Crystal  System  Functional  Remark  ΔE(s = 0 → 0.08 Å) [meV per 4-atom cell]  ΔE(s = 0 → 0.17 Å) [meV per 4-atom cell]  ΔE(s = 0 → 0.24 Å) [meV per 4-atom cell]  ΔE(s = 0 → 0.36 Å) [meV per 4-atom cell]  ΔE(s = 0 → 0.42 Å) [meV per 4-atom cell]
1L-SnSe in the SnS-type phase  at -2% strain along the armchair axis with the other axis held, uniform polarization reversal at fixed lattice, s is the path length over all atoms  r2SCAN+rVV10  not checked against measurements  3.9  17.4  27.5  37.1  37.3